{"compound": "the gas-phase dissociation BMe(NEt2)⁺ → BMe⁺ + NEt2", "method": "ωB97M-V//ωB97X-D3(BJ)", "remark": "not checked against measurements", "dissociation energy at 0 K [eV]": 7.50}
{"compound": "gas-phase dissociation SeMe(SiH3)⁺ → SeMe⁺ + SiH3", "method": "ωB97M-V//ωB97X-D3(BJ)", "remark": "not checked against measurements", "dissociation energy at 0 K [eV]": 3.46}
{"compound": "gas-phase dissociation Cu(acac)(CNMe)⁺ → Cu(CNMe) + acac⁺ (rearranged)", "system": "CNMe: methyl isocyanide, acac: acetylacetonato", "method": "ωB97M-V//ωB97X-D3(BJ)", "remark": "not checked against measurements; the double hybrid and the other functionals disagree", "dissociation energy at 0 K [eV]": 5.81}
{"compound": "reaction B(NCO)3⁺(g) → B(NCO)2(g) + NCO⁺(g)", "method": "ωB97M-V//ωB97X-D3(BJ)", "remark": "not checked against measurements", "dissociation energy at 0 K [eV]": 6.45}
{"compound": "the gas-phase dissociation Al(EtCp)Me2⁺ → Al(EtCp)Me + CH3⁺", "method": "ωB97M-V//ωB97X-D3(BJ)", "remark": "not checked against measurements", "dissociation energy at 0 K [eV]": 5.54}
{"compound": "gas-phase dissociation HfCl4(C2H4)⁺ (in loosely held pieces) → HfCl3(C2H4) + Cl⁺", "method": "ωB97M-V//ωB97X-D3(BJ)", "remark": "not checked against measurements; DFT may falsely share the charge between the ion's pieces", "dissociation energy at 0 K [eV]": 7.38}
{"compound": "the gas-phase dissociation RuF⁻ → Ru + F⁻", "method": "ωB97M-V//ωB97X-D3(BJ)", "remark": "not checked against measurements; includes a large, rough spin-orbit shift; unsure, as CCSD(T) disagrees; an atom's spin-orbit lowering may be too small", "dissociation energy at 0 K [eV]": 2.35}
{"compound": "gas-phase dissociation Ti(NH2)(NMe2)2⁻ → Ti(NMe2)2⁻ + NH2", "method": "ωB97M-V//ωB97X-D3(BJ)", "remark": "not checked against measurements; a ground state's spin is unsure; the ion is at best metastable", "dissociation energy at 0 K [eV]": 3.71}
{"compound": "gas-phase dissociation SnMe2(OH)2⁺ → SnMe2(OH) + OH⁺", "method": "ωB97M-V//ωB97X-D3(BJ)", "remark": "not checked against measurements", "dissociation energy at 0 K [eV]": 7.46}
{"compound": "bond cleavage in gaseous CF3NO⁻ yielding CF2NO⁻ and a neutral F atom", "system": "parent molecule: trifluoronitrosomethane", "method": "ωB97M-V//ωB97X-D3(BJ)", "remark": "not checked against measurements", "dissociation energy at 0 K [eV]": 4.05}
{"compound": "gas-phase dissociation Pt(CO)2(NCMe)⁺ → Pt(CO)(NCMe) + CO⁺", "system": "NCMe: acetonitrile", "method": "ωB97M-V//ωB97X-D3(BJ)", "remark": "not checked against measurements", "dissociation energy at 0 K [eV]": 7.73}
{"compound": "gas-phase dissociation ZrCpBr2⁺ → ZrBr2⁺ + Cp", "method": "ωB97M-V//ωB97X-D3(BJ)", "remark": "not checked against measurements", "dissociation energy at 0 K [eV]": 5.07}
{"compound": "gas-phase dissociation GaMeI⁺ → GaMe + I⁺", "method": "ωB97M-V//ωB97X-D3(BJ)", "remark": "not checked against measurements", "dissociation energy at 0 K [eV]": 5.21}
{"compound": "gas-phase dissociation MoMeF3⁺ → MoMeF2 + F⁺", "method": "ωB97M-V//ωB97X-D3(BJ)", "remark": "not checked against measurements", "dissociation energy at 0 K [eV]": 13.68}
{"compound": "gas-phase cleavage of the parent ion SiClBr2I⁺ into the fragment ion SiClBrI⁺ and atomic Br", "method": "ωB97M-V//ωB97X-D3(BJ)", "remark": "not checked against measurements", "dissociation energy at 0 K [eV]": 1.49}
{"compound": "the gas-phase dissociation TaCl(OEt)⁺ → Ta(OEt) + Cl⁺", "method": "ωB97M-V//ωB97X-D3(BJ)", "remark": "not checked against measurements; a ground state's spin is unsure", "dissociation energy at 0 K [eV]": 11.21}
{"compound": "gas-phase dissociation CF3OO⁺ (in loosely held pieces) → CF3O + O⁺", "system": "parent molecule: trifluoromethylperoxyl radical", "method": "ωB97M-V//ωB97X-D3(BJ)", "remark": "not checked against measurements; unsure, as CCSD(T) disagrees", "dissociation energy at 0 K [eV]": 6.02}
{"compound": "anion dissociation (FeCl(CO)2⁻ → Fe(CO)2 + Cl⁻, gas phase)", "method": "ωB97M-V//ωB97X-D3(BJ)", "remark": "not checked against measurements; the double hybrid and the other functionals disagree; unsure, as CCSD(T) disagrees; spin-contaminated", "dissociation energy at 0 K [eV]": 2.51}
{"compound": "gas-phase cleavage of the parent ion GeBr3I⁺ into the fragment ion GeBr3⁺ and atomic I", "method": "ωB97M-V//ωB97X-D3(BJ)", "remark": "not checked against measurements", "dissociation energy at 0 K [eV]": 0.72}
{"compound": "gas-phase dissociation Fe(chd)(CO)2⁻ → Fe(CO)2⁻ + chd", "system": "chd: 1,3-cyclohexadiene", "method": "ωB97M-V//ωB97X-D3(BJ)", "remark": "not checked against measurements; the double hybrid and the other functionals disagree; a ground state's spin is unsure; spin-contaminated", "dissociation energy at 0 K [eV]": 2.38}
{"compound": "SH⁻ + Zr(SH)3 fragmentation channel of gas-phase Zr(SH)4⁻", "method": "ωB97M-V//ωB97X-D3(BJ)", "remark": "not checked against measurements", "dissociation energy at 0 K [eV]": 3.21}
{"compound": "gas-phase dissociation RhCp(CO)⁺ → Rh(CO)⁺ + Cp", "method": "ωB97M-V//ωB97X-D3(BJ)", "remark": "not checked against measurements; unsure, as CCSD(T) disagrees", "dissociation energy at 0 K [eV]": 3.78}
{"compound": "the gas-phase dissociation CHI⁺ → CI + H⁺", "method": "ωB97M-V//ωB97X-D3(BJ)", "remark": "not checked against measurements", "dissociation energy at 0 K [eV]": 8.34}
{"compound": "gas-phase dissociation iPr-fmd⁻ → (CH3)2CHNCH⁻ + NiPr", "system": "parent molecule: the neutral radical of the N,N'-diisopropylformamidinato ligand", "method": "ωB97M-V//ωB97X-D3(BJ)", "remark": "not checked against measurements", "dissociation energy at 0 K [eV]": 4.96}
{"compound": "the gas-phase dissociation Hdmae⁺ → (CH3)2NCHCH2OH⁺ + H", "system": "parent molecule: 2-dimethylaminoethanol", "method": "ωB97M-V//ωB97X-D3(BJ)", "remark": "not checked against measurements", "dissociation energy at 0 K [eV]": 1.59}
{"compound": "the gas-phase dissociation WCl4Br⁺ → WCl3Br + Cl⁺", "method": "ωB97M-V//ωB97X-D3(BJ)", "remark": "not checked against measurements", "dissociation energy at 0 K [eV]": 6.86}
{"compound": "bond cleavage in gaseous Ta(CF3)Cl4⁻ yielding Ta(CF3)Cl3⁻ and a neutral Cl atom", "method": "ωB97M-V//ωB97X-D3(BJ)", "remark": "not checked against measurements", "dissociation energy at 0 K [eV]": 4.21}
{"compound": "gas-phase dissociation NiF(dmap)⁻ → Ni(dmap)⁻ + F", "system": "dmap: 1-dimethylamino-2-propoxo", "method": "ωB97M-V//ωB97X-D3(BJ)", "remark": "not checked against measurements; a ground state's spin is unsure", "dissociation energy at 0 K [eV]": 5.83}
{"compound": "the gas-phase dissociation PdO2⁺ → PdO⁺ + O", "method": "ωB97M-V//ωB97X-D3(BJ)", "remark": "not checked against measurements; spin-contaminated", "dissociation energy at 0 K [eV]": 1.15}
{"compound": "gas-phase dissociation Si(tBu)F2⁻ → SiF2⁻ + tBu", "method": "ωB97M-V//ωB97X-D3(BJ)", "remark": "not checked against measurements", "dissociation energy at 0 K [eV]": 2.87}
{"compound": "gas-phase dissociation AlMe(NMe2)2⁻ → Al(NMe2)2⁻ + CH3", "method": "ωB97M-V//ωB97X-D3(BJ)", "remark": "not checked against measurements; the ion is at best metastable", "dissociation energy at 0 K [eV]": 2.11}
{"compound": "the gas-phase dissociation GeHBr⁻ → GeH⁻ + Br", "method": "ωB97M-V//ωB97X-D3(BJ)", "remark": "not checked against measurements", "dissociation energy at 0 K [eV]": 3.67}